DFT results

* AlB7P6As2 (P3m1): r²SCAN average volume per atom 13.0 A^3/atom
* Ni2Ce3B2N3 (I4/mmm), -0.5% (001) biaxial strain: SOGGA11 mean density of states in a window of roughly ±0.2 eV centred on EF 1.045 states/eV per atom
* Zn4FeSc2Ge2 (I4/mmm): HISS magnetic moment per atom 0.31 μ_B/atom
* InB2N2P (P3m1): GGA-PBEsol mean density of states in a window of roughly ±0.4 eV centred on EF 0.053 states/eV per atom
* Na4Li4HfTiO8 (P-1): GGA-PBEsol (remark: doubtful) directionally averaged hole effective mass (harmonic mean) 1.292 m_0
* V7Ge (Pm-3): r2SCAN+rVV10 E_form -0.22 eV atom⁻¹
* TaSrO3 (I4/mcm): r²SCAN average volume per atom 13.1 A^3/atom
* Sr8Ir4CoCu3 (R3m): r²SCAN (remark: doubtful) E_form -0.21 eV atom⁻¹
* ZnCu2Ni6 (Fmmm): GGA-PBEsol softest optical mode frequency at q = 0 (negative if unstable) 165.2 1/cm
* AgAuCdSiS4 (I-4): r²SCAN ρ 5.402 g/cc, mean distance to the closest neighbouring atom 2.290 Å, lattice parameter a 5.572 Å, average nearest-neighbor distance at the 4-coordinate Au site 2.508 Å
* Cd2AuAg3Ge2S4Se4 (C2): PET-MAD-S 1.6 (machine-learned potential) G_VRH 13.00 GPa, VRH Young's modulus 35.47 GPa, Poisson's ratio νH in the Hill approximation 0.364, longitudinal sound velocity vl (polycrystalline) 3.295 km/s, S-wave velocity of the polycrystalline material 1.524 km/s, Debye temperature from elastic constants 175.4 K
* NiSnBi (R-3m): HSE06+D3(BJ) average volume per atom 21.4 A^3/atom